{"compound": "monoclinic Y6SbAs2S3", "space_group": "C2/m", "method": "r2SCAN", "interband ε2 (3 eV)": 6.9, "interband ε2 (5 eV)": 7.2}
{"compound": "Ag9InGa2", "space_group": "P4/mmm", "method": "r2SCAN", "absorption of a small sphere in water (400 to 700 nm) [μm²/μm³]": 25, "absorption of a small sphere in water (700 to 1350 nm) [μm²/μm³]": 1.4}
{"compound": "orthorhombic IrRu3", "space_group": "Pmm2", "method": "r2SCAN", "mean Bader charge (Ru) [e]": 0.11, "mean Bader charge (Ir) [e]": -0.34}
{"compound": "YAgGa", "space_group": "Imm2", "method": "r2SCAN", "electrons per atom (filled shells, Y 4d)": 2.0, "band centre from the Fermi level (filled shells, Y 4d) [eV]": -2.36, "electrons per atom (filled shells, Ag 4d)": 9.7, "band centre from the Fermi level (filled shells, Ag 4d) [eV]": -5.45, "electrons per atom (filled shells, Ga 4s)": 1.2, "band centre from the Fermi level (filled shells, Ga 4s) [eV]": -6.64}
{"compound": "monoclinic UMn2Na3Se6", "space_group": "C2/m", "method": "r2SCAN", "electron mass (at 6° from [101]) [m_e]": 1.5, "electron mass (along b) [m_e]": 3.9, "electron mass (at 10° from [10−1]) [m_e]": 6.3}
{"compound": "tetragonal ReK4O5", "space_group": "I4", "method": "r2SCAN", "mean electron effective mass [m_e]": 6.90}
{"compound": "Ca2TiVO6", "space_group": "P21/c", "method": "r2SCAN+U", "mean Bader charge (Ca) [e]": 1.61, "mean Bader charge (Ti) [e]": 2.36, "mean Bader charge (V) [e]": 2.23, "mean Bader charge (O) [e]": -1.30}
{"compound": "SrCaNi4", "space_group": "F-43m", "method": "r2SCAN", "shear modulus [GPa]": 37.3, "Young's modulus [GPa]": 98.5, "Poisson ratio": 0.32, "density [g/cm³]": 6.35, "hydrostatic bulk modulus [GPa]": 90.7, "universal anisotropy index": 0.13}
{"compound": "tetragonal Bi2SrSb", "space_group": "P4/mmm", "method": "r2SCAN+rVV10", "quadrupole coupling size (Bi) [MHz]": 513, "highest NQR line (Bi) [MHz]": 85.4, "field gradient Vzz (Sb) [×10²¹ V/m²]": 30.7, "field gradient's asymmetry (Sb)": 0.00, "quadrupole coupling size (Sb) [MHz]": 403, "highest NQR line (Sb) [MHz]": 121}
{"compound": "monoclinic Pu3Cs2S6", "space_group": "C2/m", "method": "r2SCAN+rVV10", "nearest neighbours (Pu–S) [Å]": 2.75, "nearest neighbours (Cs–S) [Å]": 3.51}
{"compound": "monoclinic FeTl2CsF6", "space_group": "P2_1/c", "method": "r2SCAN+U", "energy above hull [meV/atom]": 24, "density [g/cm³]": 5.98, "formation energy with spin-orbit coupling [eV/atom]": -2.425}
{"compound": "orthorhombic Zn2Cu2Ni", "space_group": "Cmmm", "method": "r2SCAN", "colour CIELAB (L*)": 83, "colour CIELAB (a*)": 1, "colour CIELAB (b*)": 12, "colour CIELAB (C*)": 12}